{"compound": "HfNb2O6", "space_group": "P42/mnm", "system": "(101) surface", "method": "DFT-r2SCAN", "surface energy [J/m²]": 1.13}
{"compound": "Na₃BO₄(110) surface", "space_group": "#14", "method": "DFT-r2SCAN", "surface energy [J/m²]": 0.50}
{"compound": "Ba4Tb8Rh14Ir9", "space_group": "P2/m", "system": "(001) surface, another cut", "method": "DFT-r2SCAN", "surface energy [J/m²]": 0.96}
{"compound": "LaCu3", "space_group": "Immm", "system": "(110) surface", "method": "r²SCAN+rVV10", "surface energy [J/m²]": 1.35}
{"compound": "CaO2", "space_group": "I4/mcm", "system": "(201) surface", "method": "r²SCAN+rVV10", "surface energy [J/m²]": 1.35}
{"compound": "NbAgO₂F₂(130) surface", "space_group": "#65", "method": "DFT-r2SCAN", "remark": "perhaps lowered by a distortion", "surface energy [J/m²]": 0.38}
{"compound": "Fe7Co", "space_group": "Im-3m", "system": "(211) surface", "method": "DFT-r2SCAN", "surface energy [J/m²]": 2.66}
{"compound": "Se₃S(112̄) surface", "space_group": "#5", "method": "r²SCAN+rVV10", "surface energy [J/m²]": 0.22}
{"compound": "cobalt zinc gallium germanide Co₂ZnGa₄Ge", "space_group": "#2", "system": "(101) surface plane, spin polarisation off", "method": "r²SCAN+rVV10", "surface energy [J/m²]": 1.28}
{"compound": "scandium tantalum nitride Sc₂TaN₂", "space_group": "#129", "system": "(001) surface plane", "method": "DFT-r2SCAN", "surface energy [J/m²]": 1.63}
{"compound": "iron cobalt silicide Fe₄Co₃Si", "space_group": "#166", "system": "(101̄1) surface plane", "method": "DFT-r2SCAN", "surface energy [J/m²]": 2.50}
{"compound": "Nd-Ni-In compound Nd₂Ni₂In", "space_group": "#65", "system": "(041) surface plane, spin polarisation off", "method": "DFT-r2SCAN", "surface energy [J/m²]": 1.05}
{"compound": "zirconium niobium germanide Zr₄NbGe₃", "space_group": "#140", "system": "(211) surface plane", "method": "DFT-r2SCAN", "surface energy [J/m²]": 1.95}
{"compound": "BaSrSb2O6", "space_group": "R3", "system": "(02-21) surface", "method": "DFT-r2SCAN", "surface energy [J/m²]": 0.35}
{"compound": "yttrium bismuth sulfide Y₃BiS₆", "space_group": "#11", "system": "(201̄) surface plane", "method": "DFT-r2SCAN", "surface energy [J/m²]": 0.51}
{"compound": "praseodymium tantalum nitride Pr₃Ta₃N₈", "space_group": "#14", "system": "(001) surface plane", "method": "DFT-r2SCAN", "surface energy [J/m²]": 1.24}